## AgInGa4Te8 [C2], holes
HSE06 with spin–orbit coupling results
maximum power factor per unit relaxation time (PF/τ) for Seebeck magnitudes ≥ 100 μV/K at room temperature: 5.9 ×10¹⁰ W/(m K² s)

## alpha-TeO<sub>2</sub> [P4<sub>1</sub>2<sub>1</sub>2]
DFT (r2SCAN) results
remark: signs depend on the cell's orientation
electronic contribution to the electro-optic coefficient r41: 0.00 pm/V

## In4SnSe8 [R3m], at 600 K
r²SCAN+rVV10 results
lattice component of thermal conductivity (κ<sub>l</sub>): 0.87 W/mK
isotopically pure lattice thermal conductivity: 0.87 W/mK
lattice thermal conductivity of a polycrystal with 100 nm grains: 0.67 W/mK
thermal diffusivity due to phonons: 0.57 mm²/s
volumetric heat capacity at constant volume: 1.53 MJ/(m³ K)
heat-capacity-weighted anharmonic linewidth (% of frequency): 7.4

## Bi2(SeO3)3 [P21/c], holes
hybrid DFT (HSE06) results
remark: The holes are so heavy that they may hop rather than move in bands, which the calculation assumes
thermoelectric power at 900 K and a carrier density of 1e+18 cm⁻³: 786 μV K⁻¹
thermoelectric power at 900 K and a carrier density of 1e+19 cm⁻³: 588 μV K⁻¹
thermoelectric power at 900 K and a carrier density of 1e+20 cm⁻³: 390 μV K⁻¹
thermoelectric power at 900 K and a carrier density of 1e+21 cm⁻³: 193 μV K⁻¹

## ZnIr2Se4 [Fd-3m]
DFT (r2SCAN) results
average phonon frequency of the Zn atoms: 133 cm-1
average phonon frequency of the Ir atoms: 153 cm-1
average phonon frequency of the Se atoms: 196 cm-1

## delafossite AgFeO<sub>2</sub> [R-3m]
r²SCAN+U results
Ag root mean square displacement (1D RMSD) at 0 K: 0.041 Å
Fe root mean square displacement (1D RMSD) at 0 K: 0.040 Å
O root mean square displacement (1D RMSD) at 0 K: 0.053 Å

## weberite Cd<sub>2</sub>Sb<sub>2</sub>O<sub>7</sub>
DFT (r2SCAN) results
ε(0): 17.8

## CuPdF<sub>4</sub> [P2<sub>1</sub>/c], evaluated at temperature T = 300 K
r²SCAN+rVV10 results
frequency at which the normalised accumulated lattice thermal conductivity for 100 nm crystallites reaches 50%: 72 cm-1
frequency at which the normalised accumulated lattice thermal conductivity for 100 nm crystallites reaches 90%: 299 cm-1

## SrAg<sub>4</sub>F<sub>12</sub> [Im-3m]
DFT (r2SCAN) results
remark: has imaginary modes
minimum phonon frequency (negative if imaginary): -125 cm-1

## weberite-type Ag<sub>2</sub>Te<sub>2</sub>O<sub>7</sub>, n-type carriers
HSE06 with spin–orbit coupling results
thermoelectric power at 900 K and a carrier density of 1e+18 cm⁻³: -346 μV K⁻¹
thermoelectric power at 900 K and a carrier density of 1e+19 cm⁻³: -319 μV K⁻¹
thermoelectric power at 900 K and a carrier density of 1e+20 cm⁻³: -162 μV K⁻¹

## SnLaSbO6 [P312, #149]
DFT (r2SCAN) results
ε(0): 13.6

## InRhF6 [R-3]
DFT (r2SCAN) results
average phonon frequency of the In atoms: 179 cm-1
average phonon frequency of the Rh atoms: 261 cm-1
average phonon frequency of the F atoms: 324 cm-1

## Rb<sub>3</sub>Sc<sub>3</sub>HfSe<sub>8</sub> [R-3m]
r²SCAN+rVV10 results
√⟨u_c²⟩ of Rb at 298 K: 0.113 Å
u<sub>rms</sub>,⊥c(Rb, 298 K): 0.146 Å
√⟨u_c²⟩ of Sc at 298 K: 0.107 Å
u<sub>rms</sub>,⊥c(Sc, 298 K): 0.090 Å
√⟨u_c²⟩ of Hf at 298 K: 0.106 Å
u<sub>rms</sub>,⊥c(Hf, 298 K): 0.089 Å

## Zn(IO<sub>3</sub>)<sub>2</sub> [P2<sub>1</sub>]
DFT (r2SCAN) results
46 component of the elastic stiffness tensor in Voigt notation: 0.6 GPa

## Ag<sub>2</sub>HgGeSe<sub>3</sub>S [Cm]
HSE06 with spin–orbit coupling results
undoped electrical conductivity over relaxation time along the best-conducting direction at 600 K: 0.0016 ×10¹⁸ per Ω m s
undoped electrical conductivity over relaxation time along the best-conducting direction at 900 K: 0.046 ×10¹⁸ per Ω m s
relaxation-time-normalized conductivity at 600 K (undoped, second-highest principal value): 0.0011 ×10¹⁸ per Ω m s
relaxation-time-normalized conductivity at 900 K (undoped, second-highest principal value): 0.034 ×10¹⁸ per Ω m s
smallest eigenvalue of the σ/τ tensor at zero doping and 600 K: 0.00092 ×10¹⁸ per Ω m s
smallest eigenvalue of the σ/τ tensor at zero doping and 900 K: 0.028 ×10¹⁸ per Ω m s

## α-Ca(BH<sub>4</sub>)<sub>2</sub> [Fddd]
DFT (r2SCAN) results
remark: has imaginary modes; without LO-TO splitting
maximum zone-center phonon frequency (no LO-TO splitting): 2471 cm-1